Computed values

1. AgSc3O [Pm-3m]: r2SCAN E_form -1.4 eV per atom